We ran HSE on a neutral Tl vacancy (VTl) in KTlCl₂ (P4/mmm) (relative to the pure elements, supercell of 32 atoms) (remark: doubtful: it includes the strain energy of another functional's geometry) and found that its energy of formation is 2.42 eV.
When a neutral Au vacancy (VAu) (site 5 of 7) in Au₁₂CuIn₃ (Amm2) (relative to the pure elements, supercell of 32 atoms) is calculated with r²SCAN, the energy of formation is 0.13 eV.